{"formula": "awaruite (FeNi3)", "case": "(311) slab, film thickness 6.3 Å", "xc": "EAM (force field)", "surface energy per unit area [J/m²]": 2.05}
{"formula": "InCu6Ag", "sg": "P-6m2", "case": "neutral H at an interstitial site (H_i), 24-atom cell, chemical potentials of the pure elements", "xc": "BEEF-vdW", "remark": "doubtful: it includes the strain energy of another functional's geometry", "defect formation energy [eV]": 0.73}
{"formula": "Cs2Hg3Se4", "sg": "C2/m", "case": "neutral Cs interstitial, 36-atom cell, from the pure elements", "xc": "HSE06", "remark": "doubtful: it includes the strain energy of another functional's geometry", "defect formation energy [eV]": 1.16}
{"formula": "Hf2Ir2Co2InGa", "sg": "P-4m2", "xc": "PBEsol", "DOS within ~0.4 eV of E_F [states/eV per atom]": 0.472, "spin polarisation of the electronic states near the Fermi level [%]": 23.07, "largest single-site spin moment (m_max) [μ_B]": 0.945}
{"formula": "Sn2Mg2Ca2Ba(10-11) surface", "sg": "R-3m", "case": "film thickness 4.3 Å", "xc": "HISS", "computed band-gap energy [eV]": 0.00}
{"formula": "D019 Ir3W", "sg": "P63/mmc", "xc": "HSE06", "DOS within ~0.4 eV of E_F [states/eV per atom]": 0.431}
{"formula": "GaTi3O(110) surface", "sg": "Cmcm", "case": "film thickness 5.9 Å", "xc": "PBEsol", "DOS within ~0.2 eV of E_F [states/eV per atom]": 1.030}
{"formula": "Cu2TlCsCl4(100) surface", "sg": "I222", "case": "film thickness 7.4 Å", "xc": "PBEsol", "E_vac − E_VBM [eV]": 5.56}
{"formula": "NiLi2O3", "sg": "C2/m", "case": "Cu on the Ni site (Cu_Ni), 1/8 substitution", "xc": "RS-DDH", "computed largest spacing between adjacent energy levels near the Fermi level [eV]": 1.672, "computed highest occupied to lowest unoccupied eigenvalue gap [eV]": 1.672, "net μ_spin per cell [μ_B]": 1, "largest single-site spin moment (m_max) [μ_B]": 0.472}
{"formula": "Nb2O2F3", "sg": "C2/c", "case": "(001) surface, 10.7 Å film", "xc": "HSE06", "electron affinity (EA) [eV]": 3.37}
{"formula": "ordered Y2Ru3Si0.25Ge4.75", "sg": "C2", "xc": "HSE12s", "computed highest occupied to lowest unoccupied eigenvalue gap [eV]": 0.000}
{"formula": "Ag2Zr", "sg": "I4/mmm", "xc": "HSEsol", "DOS within ~0.2 eV of E_F [states/eV per atom]": 0.296, "mean magnitude of the group velocity on the Fermi surface [10⁵ m/s]": 2.924}